DFT results

We ran PBEsol on SnPb₄S₂Se₃(112̄0) surface (space group R3̄m) (4.3 Å slab) and found that its ionization potential is 4.6 eV.
When zinc-blende hafnium monocarbide(110) surface (5.4 Å slab) is calculated with PBE, the work function is 3.4 eV. In experiments on HfC (Fm-3m), the work function is 3.47 eV (298 K).